At the HSE06 level, interstitial Cr diffusion in theta-Al2O3 [C2/m, monoclinic] (path: the lowest for long-range travel along one line, charge 0) (remark: not checked against measurements) shows a migration barrier of 0.12 eV.

At the PBEsol on r2SCAN geometries level, vacancy-mediated Ru diffusion in SiTi [Pnma, orthorhombic] (on the Ti site, paired with a V_Ti, axes b < c < a) (remark: not checked against measurements; activation energies built on it missed their lab check) shows a migration energy along [010] of 3.29 eV, an upper bound on the migration barrier for three-dimensional diffusion of 3.78 eV and a peak energy of the highest impurity–vacancy exchange step, measured from the most strongly bound impurity–vacancy pair of 2.76 eV.

According to RPBE on r2SCAN geometries, interstitial Re diffusion in IrO2 [P4_2/mnm, tetragonal] (remark: not checked against measurements) has a migration energy along [001] of 0.68 eV, a barrier to long-range 3D migration of 1.38 eV, a solution energy at the highest saddle point, relative to bulk Re of 4.93 eV, an energy cost of the true interstitial over the most stable form, where it replaces a host atom on its site of 0.36 eV and an Em for the direct interstitial mechanism, solute never residing on a host site of 0.32 eV.

According to RPBE on r2SCAN geometries, interstitial Nb diffusion in NTi2 [P4_2/mnm, tetragonal] (remark: not checked against measurements) has a migration energy along [1-10] of 0.96 eV, a barrier to long-range 3D migration of 1.16 eV, a solution energy at the highest saddle point, relative to bulk Nb of 6.52 eV, an energy cost of the true interstitial over the most stable form, where it replaces a host atom on its site of 0.46 eV and an Em for the direct interstitial mechanism, solute never residing on a host site of 0.70 eV.

At the r²SCAN level, interstitial Os diffusion in NNb [P-6m2, hexagonal] (remark: not checked against measurements) shows an in-plane migration barrier, (001) plane of 1.33 eV, a barrier to long-range 3D migration of 2.59 eV and a solution energy at the highest saddle point, relative to bulk Os of 13.25 eV.

According to r²SCAN, interstitial Sn diffusion in zinc-blende AlAs (path: the lowest for long-range travel, charge +2) (remark: not checked against measurements) has a migration barrier of 0.95 eV.

At the HSE06 level, V(B)-mediated Y(B) diffusion in BN [F-43m, cubic] (path: the lowest for long-range travel, charge -3) (remark: not checked against measurements) shows a migration barrier of 4.86 eV, an activation volume for migration (positive when the barrier increases with pressure) of 0.8 Å3, a strain derivative of the migration barrier for biaxial strain in the (001) plane (tensile positive), minimum over orientations of -156 meV/%, a highest slope of migration energy vs. tensile biaxial strain in the (001) plane among hop orientations of 209 meV/%, a minimum strain derivative of the migration barrier over orientations, uniaxial stress along [110] (tensile strain positive) of -230 meV/% and a highest change in migration barrier per unit tensile strain over all orientations, uniaxial stress along [110] of 234 meV/%.

According to optB86b-vdW on r2SCAN geometries, interstitial Na diffusion in RuSi [Pm-3m, cubic] (remark: not checked against measurements) has a barrier to long-range 3D migration of 2.94 eV and a solution energy at the highest saddle point, relative to bulk Na of 10.03 eV.

At the r²SCAN level, V(Be)-mediated Zn(Be) diffusion in bromellite (BeO) (path: the lowest for long-range travel within one plane, charge -2) (remark: not checked against measurements) shows a migration barrier of 1.70 eV.

According to RPBE on r2SCAN geometries, vacancy-mediated Os diffusion in Ti [P6_3/mmc, hexagonal] (replacing titanium, with a titanium-site vacancy as its partner) (remark: not checked against measurements; a lower path may be missing) has an in-plane migration barrier, (001) plane of 0.90 eV, an upper bound on the migration barrier for three-dimensional diffusion of 0.99 eV and a peak energy of the highest impurity–vacancy exchange step, measured from the most strongly bound impurity–vacancy pair of 0.90 eV.

According to RPBE on r2SCAN geometries, vacancy-mediated Sb diffusion in NTa [P-6m2, hexagonal] (replacing nitrogen, with a nitrogen-site vacancy as its partner) (remark: not checked against measurements; a structure wasn't relaxed in its final electronic state; activation energies built on it missed their lab check) has an in-plane migration barrier, (001) plane of 4.25 eV, an upper bound on the migration barrier for three-dimensional diffusion of 6.26 eV and a peak energy of the highest impurity–vacancy exchange step, measured from the most strongly bound impurity–vacancy pair of 4.25 eV.

According to r²SCAN, vacancy-mediated Ir diffusion in CTi [Fm-3m, cubic] (replacing carbon, with a carbon-site vacancy as its partner) (remark: not checked against measurements; activation energies built on it missed their lab check) has a barrier to long-range 3D migration of 2.63 eV and a peak energy of the highest impurity–vacancy exchange step, measured from the most strongly bound impurity–vacancy pair of 2.63 eV.

At the r²SCAN level, interstitial Al diffusion in IrSi [Pnma, orthorhombic] (short axis b, intermediate axis a, long axis c) (remark: not checked against measurements) shows a migration energy along [010] of 0.60 eV, an in-plane migration barrier, (100) plane of 0.87 eV, a barrier to long-range 3D migration of 1.54 eV and a solution energy at the highest saddle point, relative to bulk Al of 1.78 eV.

According to RPBE, diffusion of the pair of substitutional Si and a vacancy on Ni sites along the Σ3 (111)[1-10] symmetric tilt grain boundary in CsCl-type NiAl (remark: not checked against measurements; a path might leave an antisite behind; a lower path may exist) has a migration energy along [1-10] of 1.93 eV and a migration energy along [11-2] of 1.93 eV.

According to optB86b-vdW on r2SCAN geometries, vacancy-mediated Zn diffusion in NV [P-6m2, hexagonal] (replacing vanadium, with a vanadium-site vacancy as its partner) (remark: not checked against measurements; a structure wasn't relaxed in its final electronic state; activation energies built on it missed their lab check) has an in-plane migration barrier, (001) plane of 2.68 eV, an upper bound on the migration barrier for three-dimensional diffusion of 3.09 eV and a peak energy of the highest impurity–vacancy exchange step, measured from the most strongly bound impurity–vacancy pair of 1.07 eV.

At the RPBE on r2SCAN geometries level, interstitial Al diffusion in Ni2Si [Pnma, orthorhombic] (short axis b, intermediate axis a, long axis c) (remark: not checked against measurements) shows a migration energy along [010] of 1.06 eV, an in-plane migration barrier, (100) plane of 1.23 eV, a barrier to long-range 3D migration of 1.40 eV and a solution energy at the highest saddle point, relative to bulk Al of 3.78 eV.

At the PBEsol level, the Si vacancy on Ru/Si-terminated Pnma Ru2Si(100) (ideal surface with the energetically preferred termination) (remark: the same calculation in r2SCAN missed its lab check on pure metals' adatoms; its lowest form is Ru vacancy plus Ru on Si's site; a lower path may exist; a lower form of the defect may exist; may depend on the cell's size; this ideal face wouldn't be stable in equilibrium) shows a migration energy Em for motion across [010] of 2.53 eV, a total activation energy of diffusion (E_form + E_mig), direction perpendicular to [010], stoichiometric crystal at 300 °C of 3.87 eV and a migration barrier across [010] relative to the lowest metastable state on the path of 2.25 eV.

According to r²SCAN, vacancy-mediated Sc diffusion in Nb [Im-3m, cubic] (replacing niobium, with a niobium-site vacancy as its partner) (remark: not checked against measurements) has a barrier to long-range 3D migration of 0.67 eV, a peak energy of the highest impurity–vacancy exchange step, measured from the most strongly bound impurity–vacancy pair of 0.26 eV and an Eb(solute–vacancy), with Eb > 0 for attraction of 0.50 eV.

According to optB86b-vdW on r2SCAN geometries, Ir migration by the vacancy mechanism in TiN [Fm-3m] (on Ti's site, paired with a vacancy of Ti) (remark: not checked against measurements; activation energies built on it missed their lab check) has a barrier to long-range 3D migration of 3.78 eV and a peak energy of the highest impurity–vacancy exchange step, measured from the most strongly bound impurity–vacancy pair of 1.93 eV.

According to r²SCAN, vacancy-mediated Bi diffusion in Mo3Si [Pm-3n, cubic] (replacing molybdenum, with a molybdenum-site vacancy as its partner) (remark: not checked against measurements; an upper bound; activation energies built on it missed their lab check) has a migration energy along [010] of 3.75 eV, an upper bound on the migration barrier for three-dimensional diffusion of 3.76 eV and a peak energy of the highest impurity–vacancy exchange step, measured from the most strongly bound impurity–vacancy pair of 2.13 eV.

According to PBEsol, Ag migration by the interstitial mechanism in rutile GeO2 [P42/mnm] (path: the lowest for long-range travel along one line, charge +1) (remark: not checked against measurements) has a migration barrier of 0.19 eV.

According to r²SCAN, interstitial Ti diffusion in CHf [Fm-3m, cubic] (remark: not checked against measurements) has a barrier to long-range 3D migration of 1.88 eV and a solution energy at the highest saddle point, relative to bulk Ti of 8.91 eV.

According to optB86b-vdW on r2SCAN geometries, interstitial Rh diffusion in NZr [Fm-3m, cubic] (remark: not checked against measurements) has a barrier to long-range 3D migration of 0.48 eV, a solution energy at the highest saddle point, relative to bulk Rh of 8.38 eV, an energy cost of the true interstitial over the most stable form, where it replaces a host atom on its site of 0.30 eV and an Em for the direct interstitial mechanism, solute never residing on a host site of 0.18 eV.

At the r²SCAN level, vacancy-mediated Ag diffusion in AlIr [Pm-3m, cubic] (replacing iridium, with an iridium-site vacancy as its partner) (remark: not checked against measurements; the ideal crystal is unstable in this method; an upper bound; activation energies built on it missed their lab check) shows a barrier to long-range 3D migration of 4.80 eV and a peak energy of the highest impurity–vacancy exchange step, measured from the most strongly bound impurity–vacancy pair of 2.75 eV.

At the PBEsol level, interstitial Zn diffusion in zinc-blende AsGa [F-43m, cubic] (path: the lowest for long-range travel, charge 0) shows a migration barrier of 1.13 eV.

According to PBEsol, diffusion of the B interstitial or interstitialcy along the Σ3 (111)[1-10] symmetric tilt grain boundary in diamond-cubic Si (q = +1 e) (remark: not checked against measurements; no finite-size charge correction; not relaxed in its magnetic state) has a migration energy along [1-10] of 1.04 eV, a migration energy along [11-2] of 1.04 eV and a minimum migration barrier over directions, relative to the bulk value of -0.09 eV.

At the r²SCAN level, diffusion of the interstitial F along the Σ5 (210)[001] symmetric tilt grain boundary in L12 Al3Sc (remark: not checked against measurements; some host atoms leave their sites in the lowest form) shows a migration energy along [001] of 0.42 eV, a migration energy along [1-20] of 0.75 eV, a minimum migration barrier over directions, relative to the bulk value of -0.18 eV and a migration barrier in the easiest direction minus the bulk's, plus the segregation energy of -1.23 eV.

According to r²SCAN, diffusion of the pair of substitutional Si and a vacancy on Al sites along the coincidence interface of Al3Sc(111) with O-terminated α-quartz SiO2(0001) (3:4 lattice match, 30° rotation, strains of 1.7% and 1.7% in SiO2) (remark: this method missed its lab check; an idealized interface; a lower structure may exist) has a migration energy along [10-1] of 2.18 eV, a migration energy along [-12-1] of 2.18 eV, a minimum migration barrier over directions, relative to the bulk value of 1.01 eV and a migration barrier in the easiest direction minus the bulk's, plus the segregation energy of -1.13 eV.

At the PBEsol level, interstitial Pd diffusion in β-CSi (path: the lowest for long-range travel, charge +1) (remark: not checked against measurements) shows a migration barrier of 1.46 eV, an activation volume for migration (positive when the barrier increases with pressure) of 0.0 Å3, a strain derivative of the migration barrier for biaxial strain in the (001) plane (tensile positive), minimum over orientations of -43 meV/%, a highest slope of migration energy vs. tensile biaxial strain in the (001) plane among hop orientations of 81 meV/%, a minimum strain derivative of the migration barrier over orientations, uniaxial stress along [110] (tensile strain positive) of -90 meV/% and a highest change in migration barrier per unit tensile strain over all orientations, uniaxial stress along [110] of 74 meV/%.

At the PBEsol on r2SCAN geometries level, interstitial Cr diffusion in CW2 [P-31m, trigonal] (remark: not checked against measurements) shows an in-plane migration barrier, (001) plane of 1.17 eV, a barrier to long-range 3D migration of 1.85 eV and a solution energy at the highest saddle point, relative to bulk Cr of 5.22 eV.

At the r²SCAN level, diffusion of the interstitial H along the coincidence interface of RuAl(110) with O-terminated α-quartz SiO2(0001) (10:6 lattice match, 0° rotation, strains of 1.1% and -1% in SiO2) (remark: this method missed its lab check; an idealized interface; some host atoms leave their sites in the lowest form; the host has moments that may be an artifact; not relaxed in its magnetic state; the interface was relaxed in a higher electronic state) shows a migration energy along [001] of 1.23 eV, a migration energy along [1-10] of 1.02 eV, a minimum migration barrier over directions, relative to the bulk value of 0.83 eV and a migration barrier in the easiest direction minus the bulk's, plus the segregation energy of -0.34 eV.

According to r²SCAN, Cd migration by the vacancy mechanism in Ta [Im-3m] (on Ta's site, paired with a vacancy of Ta) (remark: not checked against measurements) has a barrier to long-range 3D migration of 0.98 eV, a peak energy of the highest impurity–vacancy exchange step, measured from the most strongly bound impurity–vacancy pair of 0.91 eV and an Eb(solute–vacancy), with Eb > 0 for attraction of 0.28 eV.